DFT results

[ωB97M-V//ωB97X-D3(BJ)] the gas-phase dissociative electron attachment e⁻ + NHEt → C2H5 + NH⁻, parent molecule: ethylaminyl radical (remark: not checked against measurements): thermochemical threshold energy at 0 K = 3.06 eV
[B2GP-PLYP-D3(BJ)//ωB97X-D3(BJ)] gas-phase ion-pair formation e⁻ + IrCp(CO)(PF3) → IrCp(CO)⁺ + PF3⁻ + e⁻ (remark: not checked against measurements): thermochemical threshold energy at 0 K = 10.52 eV
[ωB97M-V//ωB97X-D3(BJ)] gas-phase dissociative ionization e⁻ + PH2(NEtMe) → PH(NEtMe) + H⁺ + 2 e⁻ (remark: not checked against measurements): thermochemical threshold energy at 0 K = 16.59 eV
[CCSD(T)//ωB97X-D3(BJ)] reaction OsOCl3(g) + e⁻ → OsCl3⁺(g) + O(g) + 2e⁻ (remark: not checked against measurements; some of this molecule's thresholds have a large triples correction): thermochemical threshold energy at 0 K = 13.97 eV